- orthorhombic Pr₂NiO₄ in No. 64: DFT-HSE06 (remark: 4f moments left out) magnitude of the largest Ni magnetic moment within atomic spheres 1.63 μB
- KLiSb₂Cl₈ in No. 2: r2SCAN+rVV10 closest Sb–Cl contact distance 2.42 Å, closest Li–Cl contact distance 2.47 Å, closest K–Cl contact distance 3.04 Å
- ZrVFe in Amm2: DFT-r2SCAN enthalpy of formation -0.10 eV atom⁻¹
- KTbTe₄ in No. 125: r2SCAN+rVV10 shortest Te–Te distance 2.80 Å, closest Tb–Te contact distance 3.20 Å, closest K–Te contact distance 3.60 Å
- TlGeVCl6 in P312: r2SCAN+U+rVV10 electron effective mass for density of states calculations 4.1 m₀, effective density of states in the conduction band at 300 K 2.1e+20 cm^-3, energy separation to the next conduction band of the same spin 1.51 eV, energy offset to the CBM of the other spin channel 1.45 eV, hole eff. mass 2.6 m₀, hole density-of-states effective mass 3.5 m₀
- Zr₃CoNiAuAl₃ in No. 174: DFT-r2SCAN calculated E_gap 0.00 eV
- CaMg₂Au₄In in No. 166: DFT-r2SCAN free-carrier plasma frequency 6.17 eV, Fermi velocity vF (rms) 9.64 ×10⁵ m/s, resistivity–mean free path product (ρλ) 12.9 ×10⁻¹⁶ Ω m², smallest intraband plasma frequency 6.03 eV, max. plasma freq. 6.23 eV, ρλ product along the best axis 12.6 ×10⁻¹⁶ Ω m²
- YPt₆In in No. 123: DFT-r2SCAN wavelength at the reflectance minimum 740 nm, R at the reflectance dip 53 %
- SrMg₂Pd₂ in No. 139: DFT-r2SCAN σ_abs/V for a small spherical nanoparticle in water at λ = 400–700 nm 39 μm²/μm³, σ_abs/V for a small spherical nanoparticle in water at λ = 700–1350 nm 4.1 μm²/μm³
- Ba₃ThZr₂O₉ in No. 164: DFT-r2SCAN enthalpy of formation -3.57 eV atom⁻¹
- DyTiSi in No. 129: DFT-r2SCAN closest Ti–Si contact distance 2.70 Å, closest Dy–Si contact distance 2.96 Å
- Mg2CrWO6 in P1: r2SCAN+U K0 196 GPa